DFT results

Formula	Symmetry	Functional	Result	observed
Li2CuNbS4	Pmn2_1	r²SCAN	calculated least direct gap 1.69 eV	-
Cs4US4	I-42m	r2SCAN+rVV10	calculated least direct gap 0.94 eV; calculated band gap with spin-orbit coupling 0.78 eV	-
CaVO2(PO4)	P21/c	r²SCAN	calculated least direct gap 2.73 eV	-
PaAmO4	P4/mmm	HSE06	calculated least direct gap 2.70 eV	-
stannite-type copper zinc germanium sulfide	-	HSE06	calculated least direct gap 1.64 eV; calculated band gap with spin-orbit coupling 1.62 eV	band gap = 2.25 eV (stannite, 300 K, direct)
BaPbSn2Se4	P2/m	HSE06	calculated least direct gap 0.74 eV; calculated band gap with spin-orbit coupling 0.31 eV; calculated least direct gap with spin-orbit coupling 0.31 eV	-
sodium trihydroxozincate (NaZn(OH)3)	P4_2bc	HSE06	calculated least direct gap 5.27 eV; calculated band gap with spin-orbit coupling 5.21 eV	-
LaTi4(PO4)6	P1	HSE06	calculated least direct gap 1.41 eV	-
La2MgPtO6	P21/c	HSE06	calculated least direct gap 3.90 eV; calculated band gap with spin-orbit coupling 3.82 eV; calculated least direct gap with spin-orbit coupling 3.82 eV	-
C10H12AgAsF6N4	C2/c	HSE06	calculated least direct gap 4.06 eV; calculated band gap with spin-orbit coupling 4.01 eV	-
Ag2GaAlS4	I-4	GW (G₀W₀@r2SCAN)	calculated least direct gap 2.91 eV; quasiparticle weight at valence top 0.77; quasiparticle weight at conduction bottom 0.81; calculated band gap with spin-orbit coupling 2.90 eV; calculated least direct gap with spin-orbit coupling 2.90 eV	-
C12H10N2O	Pc	HSE06	calculated least direct gap 3.56 eV; calculated band gap with spin-orbit coupling 3.56 eV	-
K4BiF	Cmcm	HSE06	calculated least direct gap 0.82 eV; calculated band gap with spin-orbit coupling 0.44 eV; calculated least direct gap with spin-orbit coupling 0.44 eV	-
olivine-type CaYGaO4	Pnma	HSE06	calculated least direct gap 5.38 eV; calculated band gap with spin-orbit coupling 5.38 eV	-
Cs2RbOF	Cmcm	r2SCAN+rVV10	calculated least direct gap 2.18 eV	-
MnW2Se2S4	Pc	HSE06	calculated least direct gap 0.68 eV; calculated band gap with spin-orbit coupling 0.42 eV	-